Computed values

With GGA-PBEsol, we obtain for AmCl2 in P21/c a lowest optical phonon frequency at Γ (imaginary shown as negative) of 42.61 cm⁻¹.
Calculations on La2Rh3Zn in R-3m, rhombohedral with PET-MAD-S 1.6 (machine-learned potential) yield a lowest optical phonon frequency at Γ (imaginary shown as negative) of 64.68 cm⁻¹.
With MACE-MPA-0 (machine-learned potential), we obtain for AlZn2SbO6 in R3 a lowest optical phonon frequency at Γ (imaginary shown as negative) of 110.5 cm⁻¹.
With GGA-PBEsol, we obtain for W2Ru5Co in Amm2, orthorhombic a lowest optical phonon frequency at Γ (imaginary shown as negative) of 99.26 cm⁻¹.
Calculations on KScTe2 in P63/mmc, hexagonal with r²SCAN yield a lowest optical phonon frequency at Γ (imaginary shown as negative) of 31.59 cm⁻¹.
With SevenNet-l3i5+D3(BJ) (machine-learned potential), we obtain for NaMgYI6 in P312 a lowest optical phonon frequency at Γ (imaginary shown as negative) of 28.06 cm⁻¹.
With SG4, we obtain for TiTa2C in Cmmm, orthorhombic a lowest optical phonon frequency at Γ (imaginary shown as negative) of 110.7 cm⁻¹.
When ZrTiO4 (Pbcn) is measured, the refractive index is 2.2 (film, at 500 nm). With GGA-PBEsol, we obtain for zirconium titanate (ZrTiO4) in I41md, tetragonal (at 3 GPa) a lowest optical phonon frequency at Γ (imaginary shown as negative) of 69.45 cm⁻¹, a relative permittivity εr (electronic contribution, averaged over directions) of 6.400, a static refractive index n(0) averaged over directions of 2.530 and a linear birefringence (e-ray index minus o-ray index) of 0.164.
With r²SCAN, we obtain for WCo7 in Fm-3m, cubic a lowest optical phonon frequency at Γ (imaginary shown as negative) of 91.53 cm⁻¹.
With PET-OMat-S (machine-learned potential), we obtain for La4CoPdSn8 in Cm, monoclinic a lowest optical phonon frequency at Γ (imaginary shown as negative) of 33.40 cm⁻¹.
Calculations on ZrSiC2 in P-4m2, tetragonal with r²SCAN yield a lowest optical phonon frequency at Γ (imaginary shown as negative) of 236.5 cm⁻¹.
Calculations on RuTaO4 in P2/c, monoclinic with GGA-PBEsol yield a lowest optical phonon frequency at Γ (imaginary shown as negative) of -109.9 cm⁻¹.
Calculations on Pd7Cu in Fmmm with GFN1-xTB (tight binding) yield a lowest optical phonon frequency at Γ (imaginary shown as negative) of 70.73 cm⁻¹.
With MACE-MPA-0 (machine-learned potential), we obtain for ZnSnCl6 in P312, trigonal a lowest optical phonon frequency at Γ (imaginary shown as negative) of 48.79 cm⁻¹.
With GGA-PBEsol, we obtain for VAu in P4/mmm, tetragonal (remark: not the ground state; doubtful) a lowest optical phonon frequency at Γ (imaginary shown as negative) of 161.1 cm⁻¹.
Calculations on CuCd2ScTe4 in I-42m, tetragonal with GGA-PBEsol yield a lowest optical phonon frequency at Γ (imaginary shown as negative) of 39.21 cm⁻¹, a relative permittivity εr (electronic contribution, averaged over directions) of 9.579 and a static refractive index n(0) averaged over directions of 3.095.
Calculations on Nb3Te2 in I4/mmm, tetragonal with rev-vdW-DF2 yield a lowest optical phonon frequency at Γ (imaginary shown as negative) of 52.13 cm⁻¹.
With r²SCAN, we obtain for Fe2AuCo2NiGa2 in P-4m2, tetragonal (remark: doubtful: it relaxed to a cell whose proportions differ from the given one's by over 8%) a lowest optical phonon frequency at Γ (imaginary shown as negative) of 101.2 cm⁻¹.
With r²SCAN, we obtain for LaAlO in P4/nmm, tetragonal a lowest optical phonon frequency at Γ (imaginary shown as negative) of 49.99 cm⁻¹.
With SevenNet-0+D3(BJ) (machine-learned potential), we obtain for HfPtO4 in Cmmm, orthorhombic (started as Cmmm) a lowest optical phonon frequency at Γ (imaginary shown as negative) of 91.85 cm⁻¹.
With PET-OMat-S (machine-learned potential), we obtain for Ni5Ge in C2/m, monoclinic a lowest optical phonon frequency at Γ (imaginary shown as negative) of 144.6 cm⁻¹.
Calculations on TiMn in P4/nmm, tetragonal with BEEF-vdW (remark: doubtful: it relaxed to a cell whose proportions differ from the given one's by over 8%) yield a lowest optical phonon frequency at Γ (imaginary shown as negative) of 141.7 cm⁻¹.
With PET-OMat-S (machine-learned potential), we obtain for VFeCoAg in Pmmm, orthorhombic a lowest optical phonon frequency at Γ (imaginary shown as negative) of 74.81 cm⁻¹.
Calculations on FeCo4Ni in P6/mmm, hexagonal with GGA-PBEsol yield a lowest optical phonon frequency at Γ (imaginary shown as negative) of -35.76 cm⁻¹.
With GGA-PBEsol, we obtain for TaVB4 in Pmma, orthorhombic a lowest optical phonon frequency at Γ (imaginary shown as negative) of 128.6 cm⁻¹.
With MACE-MPA-0 (machine-learned potential), we obtain for CuSn2Sb3 in Cm, monoclinic a lowest optical phonon frequency at Γ (imaginary shown as negative) of 26.97 cm⁻¹.
With PET-OMat-S (machine-learned potential), we obtain for Co3IrNi2 in P2/m a lowest optical phonon frequency at Γ (imaginary shown as negative) of 98.18 cm⁻¹.
With LDA, we obtain for Li7In in P-1, triclinic a lowest optical phonon frequency at Γ (imaginary shown as negative) of 96.00 cm⁻¹.
Calculations on Ta4Mo3 in I4/mmm, tetragonal with PET-MAD-S 1.6 (machine-learned potential) yield a lowest optical phonon frequency at Γ (imaginary shown as negative) of 64.36 cm⁻¹.
Calculations on AlPSSe3 in P1, triclinic with MACE-MPA-0+D3(BJ) (machine-learned potential) yield a lowest optical phonon frequency at Γ (imaginary shown as negative) of 62.21 cm⁻¹.
Calculations on Ru2NiAl in P4/mmm, tetragonal with PET-OMat-S (machine-learned potential) yield a lowest optical phonon frequency at Γ (imaginary shown as negative) of 51.34 cm⁻¹.
Calculations on K2ZrTaN6 in Fm-3m, cubic with HSE yield a lowest optical phonon frequency at Γ (imaginary shown as negative) of 129.9 cm⁻¹.